According to HSE06, Au on Si's site next to interstitial H in diamond cubic Si [Fd-3m] (charge +1, spin 1/2, about C1 symmetry, nucleus: Si with 4 Si at 2.34 to 2.36 Å, 6.05 Å from the atom with the most spin) (remark: the isotropic part lacks core polarization) has a Fermi-contact hyperfine coupling a for silicon-29 of -15.7 MHz and an anisotropic ²⁹Si hyperfine constant b (A∥ = a + 2b) of -4.81 MHz.